Simulation summary

- GaAs, complex formed by arsenic-site oxygen and arsenic-site tellurium, charge +1, spin 1/2, about C1 symmetry, nucleus: As with 4 Ga at 2.44 to 2.46 Å, 2.46 Å from the atom with the most spin: DD-PBE0 on HSE06 geometries (remark: this charge is never the stable one) C$_Q$(⁷⁵As) 20.6 MHz, net spin within the atom's Voronoi cell 0.048 electrons